Simulation summary

Crystal & System & Theory & Interatomic distance in the F–Hf bond to the surface before momentum transfer [angstrom] & net atomic charge from Bader analysis of the F atom about to be kicked [e] & Mean Bader charge on the bonded Hf neighbors before the kick [e] \\
\hline
aminated monoclinic HfO2(001), with 3.8 bridging NH2 and 3.8 bridging OH per nm², then modified (added HF: 5.7 per nm²) & recoil ejection of F from the surface, momentum imparted along the outward normal to F lying 2.32 Å below the uppermost atom and held to the surface by 1 F-Hf bond, 1.06 nm² surface cell at 0 K & r²SCAN & 2.02 & -0.76 & 2.68 \\